β-cristobalite O2Si (space group I-42d, #122), neutral silicon vacancy, cell size N_atoms = 24
functional: r2SCAN
net spin moment of the cell: 4 μB

CaFCl (space group P4/nmm), neutral Cl interstitial, under +0.75% of biaxial strain in the (001) plane, 24-atom cell
functional: PBEsol+D3
remark: doubtful
net spin moment of the cell: 0.500 μB
largest spin moment on one atom: 0.177 μB

wurtzite CdTe, manganese atom occupying a cadmium lattice site, 25% Mn doping, +1.6% biaxial strain in the (0001) plane
functional: PBEsol
net spin moment of the cell: 5 μB
largest spin moment on one atom: 4.273 μB

trigonal yttrium gallium nitride YGa2N3 (space group P3m1, #156), neutral yttrium vacancy, cell size N_atoms = 24
functional: PBE
net spin moment of the cell: 1 μB
largest spin moment on one atom: 0.182 μB

CrPS4 (space group C2/m), neutral P-on-Cr antisite, 36-atom cell
functional: r²SCAN+rVV10
net spin moment of the cell: 15 μB
largest spin moment on one atom: 2.726 μB

LiAlH4 (space group Cmm2), neutral H vacancy (site 1 of 2), under +0.75% of biaxial strain in the (110) plane, 48-atom cell
functional: PBEsol
net spin moment of the cell: 1 μB
largest spin moment on one atom: 0.118 μB

hexagonal ordered W0.25Mo0.75S2 (space group P-6m2, #187), bromine atom occupying a sulfur lattice site (site 4 of 4), 1-in-24 replacement
functional: LDA
remark: doubtful
net spin moment of the cell: 0.001 μB
largest spin moment on one atom: 0.000 μB

alpha-Cl2Hg3S2, selenium atom occupying a chlorine lattice site, x_Se = 25%
functional: PBE
net spin moment of the cell: 1 μB
largest spin moment on one atom: 0.471 μB

hexagonal Li3P, zinc atom occupying a lithium lattice site (9-fold site), doped at 1 in 54, biaxially strained by +2% in the (0001) plane
functional: HSE06
remark: doubtful
net spin moment of the cell: 1 μB

trigonal H4Mg3O5 (space group P-3m1, #164), bismuth atom occupying a magnesium lattice site (site 1 of 2), 1-in-12 replacement
functional: r²SCAN+D3(BJ)
net spin moment of the cell: 1 μB
largest spin moment on one atom: 0.329 μB

rhombohedral manganese sulfide MnS (space group R-3m, #166), oxygen atom occupying a sulfur lattice site, 1-in-14 replacement
functional: LAK
net spin moment of the cell: 0.000 μB
largest spin moment on one atom: 4.321 μB

rhombohedral gallium phosphide GaP (space group R-3m, #166), neutral interstitial phosphorus, cell size N_atoms = 28
functional: PBEsol
remark: doubtful
net spin moment of the cell: 0.393 μB
largest spin moment on one atom: 0.046 μB